{"compound": "SrSAt", "space_group": "C2/m", "method": "r2SCAN+rVV10", "electron effective mass along a direction 19° from [001] [m_0]": 0.62, "effective electron mass in the b direction [m_0]": 1.1, "effective mass of conduction electrons along a direction inclined 19° to the reciprocal lattice vector a* [m_0]": 13}
{"compound": "C6H13NO3", "space_group": "P-1, #2", "method": "r2SCAN+rVV10", "m_e* at 2° from b [m_0]": 1.4, "effective mass of conduction electrons along a direction inclined 8° to the reciprocal lattice vector a* [m_0]": 22}
{"compound": "C20H24Cl2N8Ru", "space_group": "I4, #79", "method": "r2SCAN+rVV10", "electron mass m* in the basal (ab) plane [m_0]": 4.3, "electron effective mass along c [m_0]": 27}
{"compound": "Lu3O2F5", "space_group": "Pnma, #62", "method": "r²SCAN", "electron effective mass along c [m_0]": 0.50, "electron effective mass along a [m_0]": 0.53, "effective electron mass in the b direction [m_0]": 0.53}
{"compound": "Sr2BiIn3O8", "space_group": "R3m, #160", "method": "r²SCAN", "electron mass m* in the basal (ab) plane [m_0]": 0.65, "electron effective mass along c [m_0]": 0.82}
{"compound": "SrCo3(CO3)4", "space_group": "R3, #146", "method": "r2SCAN+U", "electron mass m* in the basal (ab) plane [m_0]": 28, "electron effective mass along c [m_0]": 32}
{"compound": "Tl2SeS4", "space_group": "C2/m, #12", "method": "r2SCAN+rVV10", "electron effective mass along a direction 15° from [001] [m_0]": 0.25, "effective electron mass in the b direction [m_0]": 0.26, "effective mass of conduction electrons along a direction inclined 15° to the reciprocal lattice vector a* [m_0]": 0.71}
{"compound": "bismuth metasilicate", "space_group": "Pnma, #62", "method": "r²SCAN", "electron effective mass along c [m_0]": 1.1, "electron effective mass along a [m_0]": 1.2, "effective electron mass in the b direction [m_0]": 1.3}
{"compound": "Sr3CuRhO6", "space_group": "C2/c, #15", "method": "r²SCAN", "effective mass of conduction electrons along a direction inclined 15° to the reciprocal lattice vector a* [m_0]": 4.9, "electron effective mass along a direction 15° from [001] [m_0]": 7.4, "effective electron mass in the b direction [m_0]": 13}
{"compound": "BaSe", "space_group": "R3m", "method": "r2SCAN+rVV10", "electron mass m* in the basal (ab) plane [m_0]": 0.53, "electron effective mass along c [m_0]": 0.60}
{"compound": "RbBa2BiO5", "space_group": "Immm, #71", "method": "r²SCAN", "electron effective mass along a [m_0]": 0.61, "electron effective mass along c [m_0]": 0.71, "effective electron mass in the b direction [m_0]": 2.3}
{"compound": "CaBeCl4", "space_group": "I41/amd, #141", "method": "r²SCAN", "electron mass m* in the basal (ab) plane [m_0]": 2.1, "electron effective mass along c [m_0]": 17}